First-principles data

Crystal & Symmetry & Case & Functional & Calculated smallest direct gap [eV] \\
\hline
Sn2ZrSe6 & R-3 & - & HSE06+D3(BJ) & 1.016 \\
SrSe2 & C2/c & - & HSE06 hybrid DFT & 1.536 \\
ordered MgS0.5Se0.5 & P-4m2 & ε_biax = +1.5% in the (100) plane, all other strains zero & M05 & 5.127 \\
KAgSe & P4/nmm & - & vdW-DF-cx & 0.456 \\